Calculated properties

r²SCAN predicts that a neutral Cr-on-Fe antisite defect in Cr₂FeGaN (P4/mmm) (calculated in a cell of 30 atoms) has a total spin magnetic moment of the cell of 42.59 μ_B and a maximum local spin moment of 2.665 μ_B.
PBEsol+SOC predicts that a Ni-for-Mg substitution in zinc-blende MgSe (site fraction 1/27) has a total spin magnetic moment of the cell of 1.993 μ_B, a maximum local spin moment of 1.236 μ_B and a max. abs. orbital moment on a single atom of 0.179 μ_B.
PBEsol predicts that a S-for-Cl substitution in Cs₂OsO₂Cl₄ (I4/mmm) (S doping level: 6.25%) has a total spin magnetic moment of the cell of 1 μ_B and a maximum local spin moment of 0.353 μ_B.
PBEsol predicts that a neutral N self-interstitial in In₆GaAlN₈ (P3m1) (calculated in a cell of 32 atoms) (remark: doubtful) has a total spin magnetic moment of the cell of 0.438 μ_B and a maximum local spin moment of 0.123 μ_B.